## Ge3Bi6SbAs2 (C2/m)
GGA-PBEsol results
density of states within about 0.4 eV of the Fermi level: 0.519 states/eV per atom

## Ti2Nb2RuAl7 (Imm2)
GGA-PBEsol results
density of states within about 0.4 eV of the Fermi level: 0.578 states/eV per atom

## Ca2CrP3 (P-1)
r²SCAN results
density of states within about 0.4 eV of the Fermi level: 0.383 states/eV per atom
shear modulus (Hill average): 29.44 GPa
Young's modulus (Hill average): 74.37 GPa
Poisson's ratio (Hill average): 0.263
longitudinal speed of sound in a polycrystal: 5.486 km/s
transverse speed of sound in a polycrystal: 3.111 km/s

## TiReS4 (P-3m1)
rev-vdW-DF2 results
density of states within about 0.4 eV of the Fermi level: 0.645 states/eV per atom
spin polarisation near the Fermi level: 5.51 %
largest spin moment on one atom: 0.281 μB

## Ti8CoIr (P21/m)
rVV10 results
density of states within about 0.4 eV of the Fermi level: 1.309 states/eV per atom

## Al2ZnCu3 (Cmmm)
r²SCAN results
density of states within about 0.4 eV of the Fermi level: 0.168 states/eV per atom
energy relative to the Imma order: -0.150 meV/atom

## Al7Mo6 (R-3m)
r²SCAN results
density of states within about 0.4 eV of the Fermi level: 0.533 states/eV per atom

## Nb3As2 (P4/m)
rSCAN results
density of states within about 0.4 eV of the Fermi level: 0.546 states/eV per atom

## CoMnV6 (Cmmm), P = 5 GPa
r²SCAN results
density of states within about 0.4 eV of the Fermi level: 0.816 states/eV per atom

## TaW3SSe7 (P3m1), -1.5% uniaxial strain along [11-20]
LDA results
density of states within about 0.4 eV of the Fermi level: 0.219 states/eV per atom

## eta-Ni3Ti (P6_3/mmc)
GGA-PBEsol results
density of states within about 0.4 eV of the Fermi level: 0.291 states/eV per atom

## TaHfO4 (P-42_1m)
mBEEF results
density of states within about 0.4 eV of the Fermi level: 0.488 states/eV per atom